Computed values

## NbN [Fm-3m]
DFT-r2SCAN results
E<sub>f</sub>: -1.15 eV atom⁻¹
expt.: NbN (phase not stated): formation enthalpy -236.4 kJ/mol (298.15 K)

## Nd4FeHg [F-43m]
DFT-PBE results
E<sub>f</sub>: -0.12 eV atom⁻¹

## hexagonal C<sub>2</sub>SiTi [P6<sub>3</sub>mc, hexagonal]
DFT-r2SCAN results
remark: doubtful: it includes the strain energy of another functional's geometry
E<sub>f</sub>: -0.20 eV atom⁻¹

## hexagonal N<sub>3</sub>TaTiW [P-62m, hexagonal]
DFT-PBEsol results
E<sub>f</sub>: -1.24 eV atom⁻¹

## WMo3N4 [P-3m1]
PET-OMAD-S (machine-learned potential) results
E<sub>f</sub>: -0.54 eV atom⁻¹

## monoclinic S<sub>3</sub>Se<sub>4</sub>TeW<sub>4</sub> [Cm, monoclinic]
r2SCAN+rVV10 results
remark: doubtful: it includes the strain energy of another functional's geometry
E<sub>f</sub>: -0.65 eV atom⁻¹

## orthorhombic Si<sub>4</sub>TaTiZr<sub>2</sub> [Pmm2, orthorhombic]
TPSS results
remark: doubtful: it includes the strain energy of another functional's geometry
E<sub>f</sub>: -0.53 eV atom⁻¹

## trigonal C<sub>3</sub>Ge<sub>3</sub>Si<sub>2</sub> [P3m1, trigonal]
DFT (LDA) results
E<sub>f</sub>: 0.30 eV atom⁻¹

## orthorhombic MoNbTe<sub>8</sub>W<sub>2</sub> [Pmm2, orthorhombic]
optB86b-vdW results
remark: doubtful: it includes the strain energy of another functional's geometry
E<sub>f</sub>: -0.19 eV atom⁻¹

## tetragonal LS2 [I4<sub>1</sub>/a, tetragonal]
MACE-MPA-0 (machine-learned potential) results
E<sub>f</sub>: -2.68 eV atom⁻¹
expt.: Li2Si2O5 (phase not stated): formation enthalpy -586.8 kcal/mol (single crystal, 298 K)

## InGa2Al2Sb5 [R3m]
RPBE results
remark: doubtful: it includes the strain energy of another functional's geometry
E<sub>f</sub>: -0.15 eV atom⁻¹

## tetragonal O<sub>6</sub>SnSr<sub>2</sub>Zr [I4/m, tetragonal]
DFT-r2SCAN results
remark: doubtful: it includes the strain energy of another functional's geometry
E<sub>f</sub>: -3.09 eV atom⁻¹

## cubic LiLu<sub>4</sub>S<sub>8</sub>Sc [F-43m, cubic]
PET-OMat-S (machine-learned potential) results
E<sub>f</sub>: -1.95 eV atom⁻¹

## monoclinic GeN<sub>8</sub>Si<sub>2</sub>Zr<sub>3</sub> [Pm, monoclinic]
PET-OMAD-S (machine-learned potential) results
E<sub>f</sub>: -1.00 eV atom⁻¹

## tetragonal Al<sub>3</sub>Pd<sub>12</sub>Zn [P4/mmm, tetragonal]
PET-OMat-S (machine-learned potential) results
E<sub>f</sub>: -0.54 eV atom⁻¹

## trigonal carborundum [P3m1, trigonal]
DFT (LDA) results
remark: doubtful: it includes the strain energy of another functional's geometry
E<sub>f</sub>: 0.51 eV atom⁻¹
expt.: SiC (phase not stated): formation enthalpy -65.3 kJ/mol, or -0.338 eV/atom (298 K, marked uncertain)

## rhombohedral Ge<sub>2</sub>N<sub>4</sub>Sn [R3m, rhombohedral]
DFT-PBE results
remark: doubtful: it includes the strain energy of another functional's geometry
E<sub>f</sub>: 0.20 eV atom⁻¹

## tetragonal C<sub>2</sub>GePb<sub>3</sub> [I-4m2, tetragonal]
PET-MAD-S 1.6 (machine-learned potential) results
E<sub>f</sub>: 0.72 eV atom⁻¹

## Ag₂PbPI [No. 156]
r2SCAN+rVV10 results
E<sub>f</sub>: -0.19 eV atom⁻¹

## CsNaPb2I6 [P4/mmm]
PET-OMat-S+D3(BJ) (machine-learned potential) results
E<sub>f</sub>: -1.09 eV atom⁻¹

## monoclinic GST225 [Cm, monoclinic]
WC results
E<sub>f</sub>: -0.06 eV atom⁻¹
expt.: Ge2Sb2Te5 (layered tetradymite-like, P-3m1): formation enthalpy -96.16 kJ/mol (298 K, silver-saturated, extrapolated from 455-505 K, EMF of galvanic cells)

## orthorhombic NSn<sub>2</sub>Te [Pmm2, orthorhombic]
DFT-PBE results
E<sub>f</sub>: 0.40 eV atom⁻¹

## TaCrCN [Pmm2]
SCAN results
remark: doubtful: it includes the strain energy of another functional's geometry
E<sub>f</sub>: -0.47 eV atom⁻¹

## monoclinic Pb<sub>3</sub>Se<sub>2</sub>Te [C2/c, monoclinic]
rev-vdW-DF2 results
remark: doubtful: it includes the strain energy of another functional's geometry
E<sub>f</sub>: -0.51 eV atom⁻¹

## tetragonal Cu<sub>4</sub>Ni<sub>3</sub> [I4/mmm, tetragonal]
DFT (LDA) results
remark: doubtful: it includes the strain energy of another functional's geometry
E<sub>f</sub>: 0.02 eV atom⁻¹

## trigonal C<sub>3</sub>GeSi<sub>2</sub> [P3m1, trigonal]
MACE-MPA-0 (machine-learned potential) results
E<sub>f</sub>: -0.04 eV atom⁻¹

## tetragonal N<sub>2</sub>SeTh<sub>2</sub> [I4/mmm, tetragonal]
DFT-r2SCAN results
E<sub>f</sub>: -2.17 eV atom⁻¹

## VReS₃Te [No. 156]
PBE+D3(BJ) results
E<sub>f</sub>: -0.50 eV atom⁻¹

## AlGaIn₂O₆ [Cm]
DFT-PBE results
remark: doubtful: it includes the strain energy of another functional's geometry
E<sub>f</sub>: -1.86 eV atom⁻¹

## trigonal SSe<sub>7</sub>Sn<sub>2</sub>Ti<sub>2</sub> [P3m1, trigonal]
rev-vdW-DF2 results
E<sub>f</sub>: -0.74 eV atom⁻¹

## PbHgI4 [R-3m]
DFT (LDA) results
E<sub>f</sub>: -0.80 eV atom⁻¹

## orthorhombic CdO<sub>6</sub>Pb<sub>2</sub>W [Imm2, orthorhombic]
DFT-PBEsol results
E<sub>f</sub>: -1.58 eV atom⁻¹